{"compound": "zinc-blende ZnO", "system": "(110) surface, film thickness 6.4 Å", "experimental value": "bulk ZnO (zinc blende, F-43m): band gap 3.27 eV", "method": "PBE0@PBE", "calculated band gap [eV]": 3.76}
{"compound": "Pt2GeSi", "space_group": "Pm", "method": "DFT (PBEsol)", "density of states within about 0.4 eV of the Fermi level [states/eV per atom]": 0.261}
{"compound": "BiSbTe3", "space_group": "R3m, no. 160", "system": "two-dimensional (2D) nanosheet, layer count 3", "method": "PBE+D3(BJ)", "remark": "doubtful", "electron affinity [eV]": 4.35}
{"compound": "CoNiGe2", "space_group": "Pmn2_1, no. 31", "system": "(010) surface, film thickness 16.0 Å", "method": "DFT (PBE)", "work function [eV]": 4.64}